DFT results

| formula | space group | method | remark | alloy formation enthalpy from the I4/mmm parent compounds Ba<sub>3</sub>In<sub>2</sub>O<sub>6</sub> and Ba<sub>3</sub>Al<sub>2</sub>O<sub>6</sub> [meV per atom] |
|---|---|---|---|---|
| In<sub>3</sub>AlBa<sub>6</sub>O<sub>12</sub> | Amm2 | DFT-HSE06 | doubtful: it includes the strain energy of another functional's geometry | 5.948 |